1. NiFe in Pm-3m: PBEsol density of states within about 0.2 eV of the Fermi level 1.570 states/eV per atom, spin polarisation near the Fermi level -81.62 %, largest spin moment on one atom 2.742 μB, energy relative to the CuPt type structure 90.95 meV/atom; vs experiment: Fe0.5Ni0.5 (alloy, Fm-3m): ordered moment = 2.54 μB (single crystal, for Fe, 300 K, disordered, neutron scattering)
2. Co7Zr4Ge6 in Im-3m, under biaxial strain of +1.6% in the (001) plane, other dimensions fixed: LDA density of states within about 0.4 eV of the Fermi level 0.542 states/eV per atom
3. Y3Si6N11 in P4bm, -1.5% biaxial strain in the (001) plane: r2SCAN calculated band gap 3.51 eV
4. BAlSb2 in P-4m2, +1.2% uniaxial strain along [110]: PBE volume 24.2 Å³/atom
5. rhombohedral NbKO3 in R3m: HSE06@PBE calculated smallest direct gap 5.180 eV
6. Y2LuScO6 in P3m1, -0.75% biaxial strain in the (0001) plane: PBE calculated band gap 3.66 eV
7. NbFe3Li3O8 in R-3m, +1.5% uniaxial strain parallel to [0001]: PBE volume 10.6 Å³/atom
8. CoAg2Cu5 in P3m1, -1.5% uniaxial strain along [1-100]: PBE lattice constant a 2.653 Å, lattice constant c 17.42 Å, density 9.159 g/cm³, mean distance to the nearest neighbour 2.573 Å, shortest distance from Co to its first shell of neighbours 2.534 Å, longest distance from Co to its first shell of neighbours 2.785 Å